Simulation summary

According to r2SCAN+rVV10, a film of cubic NbRh3(110) on cubic La2O3(110) (remark: this method failed a lab check: work of separation) has an interfacial work of separation of 2.44 J m⁻².

At the r2SCAN+rVV10 level, a film of tetragonal ZrSiS(001) on tetragonal FePt(001), fit 4 shows an interfacial work of separation of 2.16 J m⁻², a smallest cross-interface atomic separation of 2.22 Å and an interfacial contact potential of 0.380 eV.

According to r2SCAN with hybrid band edges, amorphous Zr0.9Ta0.1O2.05 on GaN (remark: a learned potential made the glass) has a valence-band offset ΔEv (barrier for holes) of 1.02 eV.

At the r2SCAN+rVV10 level, P63/mmc Re(10-10) on Pnma GdAlO3(110) (remark: this method failed a lab check: work of separation) shows an interfacial work of separation of 2.04 J m⁻².